formula  symmetry  system  functional  remark  result
Ge6S3Se2Te  Cm  neutral S-on-Se antisite (site 2 of 2), 36-atom cell, from the pure elements  DFT-LDA  doubtful: it includes the strain energy of another functional's geometry  formation energy -0.19 eV
(100) tetragonal CdLiPSe$_4$ surface  I$\bar{4}$  6.2 Å film  DFT (PBEsol)  -  electron affinity 3.90 eV
(110) tetragonal Pt$_2$SrZr surface  P4/mmm  4.8 Å film  DFT (PBEsol)  -  density of states within about 0.2 eV of the Fermi level 0.654 states/eV per atom
(010) orthorhombic CdMgS$_3$Zn surface  Imm2  7.9 Å film  TASK  -  calculated band gap 3.75 eV
(11$\bar{2}$0) hexagonal AsBiNa$_6$ surface  P$\bar{6}$m2  7.9 Å film  HSE06 hybrid DFT  -  surface energy 0.40 J/m²
trigonal CGa$_4$N$_3$Zr$_8$  P$\bar{3}$m1  neutral N-site vacancy (V$_{N}$) (site 1 of 2), 48-atom cell  r2SCAN+rVV10  -  density of states within about 0.4 eV of the Fermi level 0.392 states/eV per atom
(10$\bar{1}$0) trigonal Ag$_3$Ca$_2$Mg surface  P$\bar{3}$m1  4.3 Å film  BEEF-vdW  doubtful  work function 3.23 eV
(11$\bar{2}$0) hexagonal AlMnPt surface  P6$_3$/mmc  6.4 Å film  DFT (PBEsol)  -  surface energy 1.88 J/m²
monoclinic Al$_4$AsN$_2$P  Cm  -  DFT-LDA  -  density of states within about 0.4 eV of the Fermi level 0.106 states/eV per atom
S$_6$TiZr$_2$  -  neutral S-site vacancy (V$_{S}$) (next to 1 Ti and 2 Zr) in a sheet, 27-atom cell  r2SCAN meta-GGA  -  calculated widest gap near the Fermi level 1.347 eV; calculated gap between filled and empty levels 0.000 eV
cubic ordered Mg$_{0.75}$Cd$_{1.25}$Si  P$\bar{4}$3m  -  MS-PBEl  -  reflectance at 589 nm 56.09 %; extinction coefficient at 589 nm 2.863; extinction coefficient at 193 nm 2.019
monoclinic Ir$_5$MgSc$_6$  C2/m  Mn-for-Ir substitution (Mn$_{Ir}$) (site 1 of 3), 1 in 10  r2SCAN meta-GGA  -  lattice constant a 7.906 Å; lattice constant b 13.87 Å; lattice constant c 4.580 Å; mean distance from the doped site to its 14 nearest neighbours 2.975 Å; change in volume per atom -0.507 %
(11$\bar{2}$0) hexagonal CuSbSr surface  P6$_3$/mmc  4.5 Å film  HSE06 hybrid DFT  -  calculated band gap 1.73 eV
B-tantala  C2/c  Mn-for-Ta substitution (Mn$_{Ta}$), 1 in 8  PBEsol+U  -  net spin moment of the cell 2 μB; largest spin moment on one atom 2.384 μB
TaCu2  P6/mmm  (11-20) surface, 6.3 Å film  HSE06 hybrid DFT  -  density of states within about 0.2 eV of the Fermi level 0.675 states/eV per atom
MgNaO$_2$Rb  -  slab model of the (001) surface, about 9 Å thick (on the ordered crystal's own axes), with K for the outermost Rb  DFT-LDA  -  ionization energy 3.92 eV